[PBEsol on HSE06 geometries] α-quartz germanium(IV) oxide, F-for-O substitution, charge 0, spin 1/2, about C1 symmetry, nucleus: Ge with 3 O at 1.77 to 1.78 Å, with the most spin (remark: this charge is never the stable one): ⁷³Ge NQCC (eQV_zz/h) = -14.7 MHz, ∫(ρ↑ − ρ↓) dV over the atom's Voronoi cell = 0.415 electrons
[r2SCAN on HSE06 geometries] alpha-quartz SiO2 (P3221), Ge on Si's site next to Ge on Si's site, charge -1, spin 1/2, about C1 symmetry, nucleus: Ge with 4 O at 1.72 to 1.75 Å, part of the defect, 2.87 Å from the atom with the most spin (remark: this charge is never the stable one): ⁷³Ge NQCC (eQV_zz/h) = 37.9 MHz, ∫(ρ↑ − ρ↓) dV over the atom's Voronoi cell = 0.022 electrons